Task: estimate the HSE06 result for Ti4Ir3PtGe4 (P-43m) (remark: doubtful: it includes the strain energy of another functional's geometry).
Answer: E_mix (ref. TiPtGe and TiIrGe, both F-43m) -2.694 meV atom⁻¹